Calculated properties

[HSEsol] B1 potassium fluoride: calculated bandgap energy = 8.2 eV [observed: band gap = 10.7 eV (rocksalt)]
[DFT-PBEsol] ordered Sn0.5Ge0.25Si0.25 (11-20) (R3m), 6.5 Å film, hydrogen-capped: VBM depth below vacuum = 4.7 eV
[DFT (LDA)] InGaNAs (P3m1), (11-20) surface, 3.8 Å film: electron affinity = 3.6 eV
[rev-vdW-DF2] NbWSe4 (Cm): electronic density of states near the Fermi level (within about 0.2 eV) = 0.526 states/eV per atom